First-principles data

We ran ωB97M-V/SMD//B3LYP-D4 on the aqueous oxidation of the Si-H bond of Si(SiH3)(NH2)(OH)-H (a cluster model of silicon with nitrogen) by HO2⁻ (3 more waters included explicitly, 1 mol dm⁻³ etchant, oxidation proceeds stepwise) (remark: this method missed its lab check) and found that its Gibbs free energy of association of the separated reactants into the reactant complex at 25 °C is -0.8 kJ mol⁻¹, its G(TS1) − G(separated reactants) for Si–O formation at 25 °C is 18.7 kJ mol⁻¹, its Gibbs free energy of the intermediate (adduct) relative to the separated reactants at 25 °C is 2.1 kJ mol⁻¹ and its product-complex free energy at 25 °C, referenced to the free reactants is -445.4 kJ mol⁻¹.
When the aqueous cleavage of the Hf-O bond of Hf(OH)3-OAl(OH)2(H2O) (a cluster model of doped or mixed HfO2) by F⁻ (pathway with the entering group first bound to the metal, at 1 M etchant with 3 more explicit waters) is calculated with LC-ωPBE-D3(BJ)/SMD//B3LYP-D4 (remark: this method missed its lab check; includes the metal's uptake of water; the metal may hold too few waters; forms with a further bridge, which can be much lower, were left out), the Gibbs free energy of association of the separated reactants into the reactant complex at 25 °C is -62.8 kJ mol⁻¹, the G(TS1) − G(separated reactants) for Hf–F formation at 25 °C is -21.7 kJ mol⁻¹, the Gibbs free energy change from the separated reactants to the bond-intact intermediate bearing a new non-water ligand on the metal center at 25 °C is -92.3 kJ mol⁻¹, the ΔG‡(TS2) with respect to the separated reactants for Hf–O bond scission at 25 °C is -35.7 kJ mol⁻¹ and the product-complex free energy at 25 °C, referenced to the free reactants is -80.2 kJ mol⁻¹.
When water-induced Ga–N bond scission in aqueous GaCl2(H2O)-NH2 (a molecular model of GaN) (model with 3 extra explicit waters, bond hydrolysis in pure water) is calculated with ωB97M-V/SMD//B3LYP-D4 (remark: this method missed its lab check; includes the metal's uptake of water; the metal may hold too few waters), the Gibbs free energy of association of the separated reactants into the reactant complex at 25 °C is 16.3 kJ mol⁻¹, the Gibbs energy of the activated complex for gallium–nitrogen bond rupture minus that of the isolated reactants at 25 °C is 49.3 kJ mol⁻¹ and the product-complex free energy at 25 °C, referenced to the free reactants is 4.9 kJ mol⁻¹.
When acid hydrolysis of the Sn–O bond in the SnO2 cluster model Sn(OH)3-OSn(OH)3 by aqueous H3O⁺ (reactants plus 4 explicit H2O, etchant conc. 1 M, hydrolysis route) is calculated with ωB97M-V/C-PCM//B3LYP-D4 (remark: this method missed its lab check; includes the metal's uptake of water; the metal may hold too few waters; forms with a further bridge, which can be much lower, were left out), the Gibbs free energy of association of the separated reactants into the reactant complex at 25 °C is -70.3 kJ mol⁻¹, the Gibbs energy of the activated complex for tin–oxygen bond rupture minus that of the isolated reactants at 25 °C is -32.9 kJ mol⁻¹ and the product-complex free energy at 25 °C, referenced to the free reactants is -68.0 kJ mol⁻¹.
When the aqueous cleavage of the Sn-O bond of Sn(OH)3-OIn(OH)2(H2O) (a cluster model of an oxide of In, Ga, Zn or Sn, such as IGZO or ITO) by HF (pathway with the entering group first bound to the metal, at 1 M etchant with 3 more explicit waters) is calculated with LC-ωPBE-D3(BJ)/SMD//B3LYP-D4 (remark: this method missed its lab check; includes the metal's uptake of water; the metal may hold too few waters; forms with a further bridge, which can be much lower, were left out), the Gibbs free energy of association of the separated reactants into the reactant complex at 25 °C is -79.6 kJ mol⁻¹, the G(TS1) − G(separated reactants) for Sn–F formation at 25 °C is -59.7 kJ mol⁻¹, the Gibbs free energy change from the separated reactants to the bond-intact intermediate bearing a new non-water ligand on the metal center at 25 °C is -120.7 kJ mol⁻¹, the ΔG‡(TS2) with respect to the separated reactants for Sn–O bond scission at 25 °C is -67.5 kJ mol⁻¹ and the product-complex free energy at 25 °C, referenced to the free reactants is -73.6 kJ mol⁻¹.
We ran ωB97M-V/SMD//B3LYP-D4 on the aqueous oxidation of the Si-Si bond of Si(OSiH3)2(SiH3)-SiH3 (a cluster model of silicon under its native oxide) by H2O2 (3 more waters included explicitly, 1 mol dm⁻³ etchant, oxidation proceeds stepwise) (remark: this method missed its lab check) and found that its Gibbs free energy of association of the separated reactants into the reactant complex at 25 °C is 31.4 kJ mol⁻¹, its Gibbs free energy of the intermediate (adduct) relative to the separated reactants at 25 °C is 70.8 kJ mol⁻¹, its ΔG(TS2) vs. separated reactants (Si–O formation, Si–Si and O–O scission, H transfer, 25 °C) is 102.3 kJ mol⁻¹ and its product-complex free energy at 25 °C, referenced to the free reactants is -519.9 kJ mol⁻¹.
When the aqueous cleavage of the Si-H bond of Si(SiH3)3-H (a cluster model of silicon) by water (helped by F⁻) (extra explicit waters: 3, etchant: 1 M, mechanism: associative) is calculated with ωB97M-V/SMD//B3LYP-D4 (remark: this method missed its lab check), the Gibbs free energy of association of the separated reactants into the reactant complex at 25 °C is 25.4 kJ mol⁻¹, the ΔG(separated reactants → TS1) for Si-O formation with 2 H transfers at 25 °C is 109.8 kJ mol⁻¹, the Gibbs free energy of the intermediate (adduct) relative to the separated reactants at 25 °C is 98.5 kJ mol⁻¹, the Gibbs free energy ΔG at 25 °C of the second transition state, in which the Si–H bond breaks and hydrogen is transferred, referenced to infinitely separated reactants is 130.6 kJ mol⁻¹ and the product-complex free energy at 25 °C, referenced to the free reactants is -17.8 kJ mol⁻¹.
When the aqueous cleavage of the Ge-Si bond of GeH2(SiH3)-SiH3 (a cluster model of SiGe) by water (helped by ethylenediamine) (3 further explicit waters, etchant at 1 mol/L, direct path with no adduct) is calculated with LC-ωPBE-D3(BJ)/SMD//B3LYP-D4 (remark: this method missed its lab check), the Gibbs free energy of association of the separated reactants into the reactant complex at 25 °C is 19.3 kJ mol⁻¹, the ΔG of the intermediate vs. separated reactants (bond broken, new group bound to the center, 25 °C) is 138.9 kJ mol⁻¹, the Gibbs free energy change from the isolated reactants to the second transition state (hydrogen transfer) at 25 °C is 141.3 kJ mol⁻¹ and the product-complex free energy at 25 °C, referenced to the free reactants is 38.2 kJ mol⁻¹.
We ran PBE0-D3(BJ)/SMD//B3LYP-D4 on aqueous-phase Si–N bond cleavage by H2O in the silicon nitride model cluster Si(OH)3-NH2 (no further explicit waters, etchant at 1 mol/L, associative path) (remark: this method missed its lab check) and found that its Gibbs free energy of association of the separated reactants into the reactant complex at 25 °C is 4.9 kJ mol⁻¹, its first transition-state free energy with respect to infinitely separated reactants (silicon–oxygen bond formation and hydrogen transfer, 25 °C) is 84.7 kJ mol⁻¹, its Gibbs free energy of the intermediate (adduct) relative to the separated reactants at 25 °C is -11.0 kJ mol⁻¹, its ΔG‡(TS2) with respect to the separated reactants for Si–N bond scission at 25 °C is 1.4 kJ mol⁻¹ and its product-complex free energy at 25 °C, referenced to the free reactants is -43.9 kJ mol⁻¹.
When Si-O bond cleavage in Si(OH)3-OH by H3PO4 in aqueous solution (extra explicit waters: 3, etchant: 1 M, mechanism: associative) is calculated with ωB97M-V/C-PCM//B3LYP-D4 (remark: this method missed its lab check), the Gibbs free energy of association of the separated reactants into the reactant complex at 25 °C is 5.4 kJ mol⁻¹, the G(TS1) − G(separated reactants) for Si–O formation at 25 °C is 44.4 kJ mol⁻¹, the Gibbs free energy of the first intermediate (adduct) relative to the separated reactants at 25 °C is 42.0 kJ mol⁻¹, the Gibbs free energy change from the isolated reactants to the second transition state (hydrogen transfer) at 25 °C is 61.5 kJ mol⁻¹, the ΔG of the second intermediate vs. separated reactants (adduct, 25 °C) is 33.7 kJ mol⁻¹ and the G(TS3, Si-O breaking) − ΣG(isolated reactants) at 25 °C is 34.9 kJ mol⁻¹.
We ran ωB97M-V/C-PCM//B3LYP-D4 on water-induced Si–Ge bond scission in aqueous SiH2(OH)-GeH3 (a molecular model of SiGe) (microsolvated by 3 additional waters, in pure water, associative channel) (remark: this method missed its lab check) and found that its Gibbs free energy of association of the separated reactants into the reactant complex at 25 °C is 19.1 kJ mol⁻¹, its Gibbs free energy of the first intermediate (adduct) relative to the separated reactants at 25 °C is 97.6 kJ mol⁻¹, its G(INT2) − G(separated reactants) at 25 °C (bond broken, new group on the center) is 59.3 kJ mol⁻¹, its free energy at 25 °C of the third activated complex (2 hydrogen transfers) with the separated reactants taken as zero is 68.7 kJ mol⁻¹ and its product-complex free energy at 25 °C, referenced to the free reactants is -69.2 kJ mol⁻¹.
We ran ωB97M-V/C-PCM//B3LYP-D4 on the aqueous cleavage of the Si-N bond of Si(NH2)2F-NHSiH3 (a cluster model of silicon nitride) by H2PO4⁻ (3 further explicit waters, etchant at 1 mol/L, associative path) (remark: this method missed its lab check) and found that its Gibbs free energy of association of the separated reactants into the reactant complex at 25 °C is 21.4 kJ mol⁻¹, its first transition-state free energy with respect to infinitely separated reactants (silicon–oxygen bond formation and hydrogen transfer, 25 °C) is 26.9 kJ mol⁻¹, its Gibbs free energy of the first intermediate (adduct) relative to the separated reactants at 25 °C is -28.4 kJ mol⁻¹, its Gibbs free energy change from the isolated reactants to the second transition state (hydrogen transfer) at 25 °C is 6.6 kJ mol⁻¹ and its ΔG of the second intermediate vs. separated reactants (adduct, 25 °C) is 4.6 kJ mol⁻¹.
We ran r²SCAN-D4/SMD//B3LYP-D4 on the wet-etch reaction in which aqueous OH⁻ breaks the Si-Si bond of silicon modeled as a SiH(SiH3)F-SiH3 cluster (extra explicit waters: 3, etchant: 1 M, mechanism: associative) (remark: this method missed its lab check) and found that its Gibbs free energy of association of the separated reactants into the reactant complex at 25 °C is 33.9 kJ mol⁻¹, its Gibbs free energy of the first intermediate (adduct) relative to the separated reactants at 25 °C is -13.1 kJ mol⁻¹, its free energy of the second transition state (Si–Si bond breaking) with respect to the isolated reactants at 25 °C is 7.7 kJ mol⁻¹, its G(INT2) − G(separated reactants) at 25 °C (bond broken, new group on the center) is -2.0 kJ mol⁻¹ and its product-complex free energy at 25 °C, referenced to the free reactants is -108.5 kJ mol⁻¹.
When the aqueous cleavage of the Si-H bond of SiH(SiH3)2-H (a cluster model of silicon) by F⁻ (2 further explicit waters, etchant at 1 mol/L, associative path) is calculated with LC-ωPBE-D3(BJ)/SMD//B3LYP-D4 (remark: this method missed its lab check), the Gibbs free energy of association of the separated reactants into the reactant complex at 25 °C is 31.5 kJ mol⁻¹, the G(TS1) − G(separated reactants) for Si–F formation at 25 °C is 57.5 kJ mol⁻¹, the Gibbs free energy of the intermediate (adduct) relative to the separated reactants at 25 °C is 49.5 kJ mol⁻¹, the Gibbs free energy ΔG at 25 °C of the second transition state, in which the Si–H bond breaks and hydrogen is transferred, referenced to infinitely separated reactants is 116.8 kJ mol⁻¹ and the product-complex free energy at 25 °C, referenced to the free reactants is -7.4 kJ mol⁻¹.
When the aqueous cleavage of the Ge-O bond of Ge(OH)3-OGe(OH)3 (a cluster model of GeO2) by HBr (3 further explicit waters, etchant at 1 mol/L, its parts already together, associative path) is calculated with LC-ωPBE-D3(BJ)/SMD//B3LYP-D4 (remark: this method missed its lab check), the Gibbs free energy of association of the separated reactants into the reactant complex at 25 °C is 0.6 kJ mol⁻¹, the G(TS1) − G(separated reactants) for Ge–Br formation at 25 °C is 36.4 kJ mol⁻¹, the Gibbs free energy of the first intermediate (adduct) relative to the separated reactants at 25 °C is 27.1 kJ mol⁻¹, the ΔG of the second intermediate vs. separated reactants (adduct, 25 °C) is 27.2 kJ mol⁻¹, the G(TS3, Ge-O breaking) − ΣG(isolated reactants) at 25 °C is 43.9 kJ mol⁻¹ and the product-complex free energy at 25 °C, referenced to the free reactants is 23.7 kJ mol⁻¹.
When the aqueous cleavage of the Zn-O bond of Zn(OH)(H2O)2-OSn(OH)3 (a cluster model of an oxide of In, Ga, Zn or Sn, such as IGZO or ITO) by F⁻ (3 further explicit waters, etchant at 1 mol/L, a path on which the metal first binds the new group) is calculated with r²SCAN-D4/SMD//B3LYP-D4 (remark: this method missed its lab check; includes the metal's uptake of water; the metal may hold too few waters; forms with a further bridge, which can be much lower, were left out), the Gibbs free energy of association of the separated reactants into the reactant complex at 25 °C is -74.5 kJ mol⁻¹, the G(TS1) − G(separated reactants) for Zn–F formation at 25 °C is -52.1 kJ mol⁻¹, the Gibbs free energy change from the separated reactants to the bond-intact intermediate bearing a new non-water ligand on the metal center at 25 °C is -106.9 kJ mol⁻¹, the ΔG‡(TS2) with respect to the separated reactants for Zn–O bond scission at 25 °C is -71.4 kJ mol⁻¹ and the product-complex free energy at 25 °C, referenced to the free reactants is -89.6 kJ mol⁻¹.
When the aqueous cleavage of the Si-H bond of Si(SiH3)F2-H (a cluster model of silicon) by OH⁻ (3 further explicit waters, etchant at 1 mol/L, associative path) is calculated with LC-ωPBE-D3(BJ)/SMD//B3LYP-D4 (remark: this method missed its lab check), the Gibbs free energy of association of the separated reactants into the reactant complex at 25 °C is 36.7 kJ mol⁻¹, the Gibbs free energy of the intermediate (adduct) relative to the separated reactants at 25 °C is -53.7 kJ mol⁻¹, the ΔG(separated reactants → TS2) at 25 °C (3 H transfers with Si–H bond breaking) is 25.6 kJ mol⁻¹ and the product-complex free energy at 25 °C, referenced to the free reactants is -138.4 kJ mol⁻¹.
We ran ωB97M-V/SMD//B3LYP-D4 on the aqueous oxidation of the Si-Si bond of Si(SiH3)(OH)2-SiH3 (a cluster model of silicon) by H2O2 with H3O⁺ (3 further explicit waters, etchant at 1 mol/L, its parts already together, multistep oxidation) (remark: this method missed its lab check) and found that its Gibbs free energy of association of the separated reactants into the reactant complex at 25 °C is 8.1 kJ mol⁻¹, its Gibbs free energy of the intermediate (adduct) relative to the separated reactants at 25 °C is 51.4 kJ mol⁻¹, its ΔG(isolated reactants → TS2) at 25 °C (Si-O formation, Si-Si and O-O cleavage and 3 H transfers in TS2) is 90.6 kJ mol⁻¹ and its product-complex free energy at 25 °C, referenced to the free reactants is -539.1 kJ mol⁻¹.
We ran r²SCAN-D4/SMD//B3LYP-D4 on the wet-etch step in which H3PO4 in water breaks the In-N bond of the InN cluster model InCl2(H2O)-NH2 (pathway with the entering group first bound to the metal, at 1 M etchant with 3 more explicit waters) (remark: this method missed its lab check; includes the metal's uptake of water; the metal may hold too few waters) and found that its Gibbs free energy of association of the separated reactants into the reactant complex at 25 °C is -43.4 kJ mol⁻¹, its G(TS1) − G(separated reactants) for In–O formation at 25 °C is -14.9 kJ mol⁻¹, its Gibbs free energy change from the separated reactants to the bond-intact intermediate bearing a new non-water ligand on the metal center at 25 °C is -59.6 kJ mol⁻¹, its ΔG‡(TS2) with respect to the separated reactants for In–N bond scission at 25 °C is 6.3 kJ mol⁻¹ and its product-complex free energy at 25 °C, referenced to the free reactants is -56.3 kJ mol⁻¹.
When aqueous-phase Si–H scission of SiH3-H by HF (extra explicit waters: 3, etchant: 1 M, mechanism: associative) is calculated with ωB97M-V/C-PCM//B3LYP-D4 (remark: this method missed its lab check), the Gibbs free energy of association of the separated reactants into the reactant complex at 25 °C is 28.7 kJ mol⁻¹, the Gibbs free energy of the intermediate (adduct) relative to the separated reactants at 25 °C is 94.6 kJ mol⁻¹ and the product-complex free energy at 25 °C, referenced to the free reactants is -49.4 kJ mol⁻¹.
We ran PBE0-D3(BJ)/SMD//B3LYP-D4 on the breaking of the Al-N bond in a cluster model of AlN, Al(OH)2(H2O)-NHAl(OH)2(H2O), on reaction with HF2⁻ in the aqueous phase (pathway with the entering group first bound to the metal, at 1 M etchant with 3 more explicit waters) (remark: this method missed its lab check; includes the metal's uptake of water; the metal may hold too few waters; forms with a further bridge, which can be much lower, were left out) and found that its Gibbs free energy of association of the separated reactants into the reactant complex at 25 °C is -8.7 kJ mol⁻¹, its G(TS1) − G(separated reactants) for Al–F formation at 25 °C is 24.9 kJ mol⁻¹, its Gibbs free energy of the first intermediate (bond intact, new non-water ligand on the metal) relative to the separated reactants at 25 °C is -36.4 kJ mol⁻¹, its ΔG‡(TS2) with respect to the separated reactants for Al–F bond formation at 25 °C is 7.4 kJ mol⁻¹, its second-intermediate free energy referenced to the free reactants (bond not yet broken, entering group other than water bonded to the metal, 25 °C) is -58.3 kJ mol⁻¹ and its G(TS3, Al-N breaking) − ΣG(isolated reactants) at 25 °C is -17.6 kJ mol⁻¹.
When the aqueous cleavage of the Ti-N bond of Ti(OH)3-NH2 (a cluster model of the oxidised surface of a nitride of Ti) by HO2⁻ (keeping its O-O bond) (pathway with the entering group first bound to the metal, at 1 M etchant with 3 more explicit waters) is calculated with PBE0-D3(BJ)/SMD//B3LYP-D4 (remark: this method missed its lab check; includes the metal's uptake of water; the metal may hold too few waters), the Gibbs free energy of association of the separated reactants into the reactant complex at 25 °C is -39.6 kJ mol⁻¹, the G(TS1) − G(separated reactants) for Ti–O formation at 25 °C is 2.1 kJ mol⁻¹, the Gibbs free energy change from the separated reactants to the bond-intact intermediate bearing a new non-water ligand on the metal center at 25 °C is -44.3 kJ mol⁻¹, the ΔG‡(TS2) with respect to the separated reactants for Ti–N bond scission at 25 °C is -24.3 kJ mol⁻¹ and the product-complex free energy at 25 °C, referenced to the free reactants is -68.5 kJ mol⁻¹.
We ran LC-ωPBE-D3(BJ)/SMD//B3LYP-D4 on the aqueous cleavage of the Si-As bond of Si(OH)3-AsH2 (a cluster model of arsenic-doped silicon) by F⁻ (extra explicit waters: 3, etchant: 1 M, mechanism: associative) (remark: this method missed its lab check) and found that its Gibbs free energy of association of the separated reactants into the reactant complex at 25 °C is 18.0 kJ mol⁻¹, its G(TS1) − G(separated reactants) for Si–F formation at 25 °C is 48.2 kJ mol⁻¹, its Gibbs free energy of the first intermediate (adduct) relative to the separated reactants at 25 °C is 38.5 kJ mol⁻¹, its G(INT2) − G(separated reactants) at 25 °C (bond broken, new group on the center) is 10.2 kJ mol⁻¹, its G_rel of the 3rd TS (H transfer, T = 25 °C, zero at separated reactants) is 26.6 kJ mol⁻¹ and its product-complex free energy at 25 °C, referenced to the free reactants is -39.8 kJ mol⁻¹.
We ran PBE0-D3(BJ)/SMD//B3LYP-D4 on W–O bond cleavage in WO2(OH)-OWO2OH (WO3 cluster model) by HO2⁻ in aqueous solution with the anion's O–O bond left intact (pathway with the entering group first bound to the metal, at 1 M etchant with 3 more explicit waters) (remark: this method missed its lab check; includes the metal's uptake of water; the metal may hold too few waters; forms with a further bridge, which can be much lower, were left out) and found that its Gibbs free energy of association of the separated reactants into the reactant complex at 25 °C is -104.0 kJ mol⁻¹, its Gibbs free energy of the first intermediate (bond intact, new non-water ligand on the metal) relative to the separated reactants at 25 °C is -90.7 kJ mol⁻¹, its second-intermediate free energy referenced to the free reactants (bond not yet broken, entering group other than water bonded to the metal, 25 °C) is -88.3 kJ mol⁻¹ and its product-complex free energy at 25 °C, referenced to the free reactants is -75.8 kJ mol⁻¹.